[r2SCAN meta-GGA] intermetallic Cs5InSn3 (No. 11): D_calc = 4.08 g/cm³, energy above the lowest-energy combination of other phases = 31 meV per atom, atomization energy per atom = 2.04 eV/atom
[r2SCAN+U+rVV10] potassium sodium iron chloride (K3NaFeCl6) (No. 11): D_calc = 1.54 g/cm³, energy above the lowest-energy combination of other phases = 126 meV per atom [observed: K3NaFeCl6 (rinneite, R-3c): density = 2.347 g/cm³]
[r2SCAN meta-GGA] intermetallic YZnGa (No. 187): D_calc = 6.22 g/cm³, atomization energy per atom = 3.47 eV/atom, DOS(E_F) = 0.124 per eV per atom
[r2SCAN meta-GGA] iron platinum fluoride (FePtF6) (No. 2): D_calc = 5.91 g/cm³, energy above the lowest-energy combination of other phases = 36 meV per atom, atomization energy per atom = 3.90 eV/atom
[r2SCAN+rVV10] Fe5AsS4 (No. 85): D_calc = 4.30 g/cm³, energy above the lowest-energy combination of other phases = 62 meV per atom, atomization energy per atom = 4.39 eV/atom
[GGA-PBEsol] delafossite CuCoO2 (No. 166): D_calc = 6.65 g/cm³
[GGA-PBEsol] Cu2ZnSiS4 (No. 31): D_calc = 4.13 g/cm³ [observed: density = 3.964 g/cm³ (orthorhombic, calculated from X-ray cell)]
[GGA-PBE] barium nickel iridium oxide (Ba2NiIrO6) (No. 12): D_calc = 7.50 g/cm³, energy above the lowest-energy combination of other phases = 25 meV per atom, atomization energy per atom = 5.09 eV/atom, DOS(E_F) = 0.20 per eV per atom